Task: estimate the vdW-DF-cx result for the (110) surface plane of TiPd4 intermetallic in I4/m (13.1 Å film).
Answer: workfunction 4.37 eV

Task: estimate the HSE result for the K3BAs2 (110) surface in C2/c (12.6 Å film).
Answer: calculated bandgap energy 1.74 eV

Q: What does GGA-PBEsol give for the (10-10) surface plane of Y3RhGa3Sn2 intermetallic in P-62m (12.4 Å film)?
A: The workfunction is 3.44 eV.

Task: estimate the GGA-PBEsol result for the (101) surface plane of niobium gallium antimonide (Nb4GaSb2) in I4/mcm (4.5 Å film).
Answer: near-Fermi-level density of states (DOS, window half-width ≈ 0.2 eV) 0.608 states/eV per atom

Q: What does PET-OMat-S (machine-learned potential) give for indium substituting for scandium (next to 5 Sb and 1 Te) in Sc4Sb3Te in Cmmm (1 in 16)?
A: The ΔE_sub is 2.58 eV.

Q: What does rev-vdW-DF2 give for calcium indium germanide (CaInGe) in P63/mmc?
A: The bulk modulus B is 42 GPa.

Task: estimate the r²SCAN result for the (100) surface plane of hafnium titanium nitride (Hf2TiN3) in P21/m (16.2 Å film).
Answer: near-Fermi-level density of states (DOS, window half-width ≈ 0.2 eV) 0.394 states/eV per atom

Q: What does HSE give for tin substituting for antimony in Sr2CdAsSb in Cmc21 (1 in 6)?
A: The calculated largest energy gap near the Fermi level is 0.483 eV and the calculated energy gap between occupied and unoccupied states is 0.000 eV.

Q: What does HSE06+D3(BJ) give for lead substituting for gallium (site 2 of 3) in In3Ga3S2Te4 in Cm (1 in 9) (remark: doubtful: it includes the strain energy of another functional's geometry)?
A: The ΔE_sub is 1.15 eV.

Task: estimate the r²SCAN result for MgZn3La4Sn4 in C2/m.
Answer: near-Fermi-level density of states (DOS, window half-width ≈ 0.4 eV) 0.480 states/eV per atom, polycrystalline shear modulus in the Voigt-Reuss-Hill approximation 32.91 GPa, isotropic Young's modulus in the Voigt–Reuss–Hill (VRH) scheme 82.53 GPa, formation energy referenced to the I4/mmm phases of MgLaSn and ZnLaSn 3.539 meV per atom, Voigt-Reuss-Hill Poisson ratio ν_VRH 0.254 and speed of sound (longitudinal, polycrystalline) 3.950 km s⁻¹

Task: estimate the PBE0 result for ZnCdSi2As4 in C2 (remark: doubtful: it includes the strain energy of another functional's geometry).
Answer: formation energy referenced to the I-42d phases of ZnSiAs2 and CdSiAs2 9.976 meV per atom

Q: What does r²SCAN give for CuAl4 intermetallic in I4/mmm?
A: The near-Fermi-level density of states (DOS, window half-width ≈ 0.4 eV) is 0.320 states/eV per atom.

Task: estimate the GGA-PBEsol result for the (11-20) surface plane of rubidium chromium selenide (RbCrSe2) in R3m (5.7 Å film).
Answer: IP 3.11 eV

Q: What does HSE give for the (100) surface plane of TiTa intermetallic in Cmmm (9.3 Å film)?
A: The calculated bandgap energy is 0.00 eV.

Q: What does r²SCAN give for the (100) surface plane of AgSn intermetallic in I4/m (15.9 Å film)?
A: The workfunction is 4.26 eV.

Q: What does vdW-DF2 give for iron substituting for cobalt in cobalt platinum germanide (CoPtGe2) in P21/m (1 in 8) (remark: doubtful: it includes the strain energy of another functional's geometry)?
A: The ΔE_sub is 0.35 eV.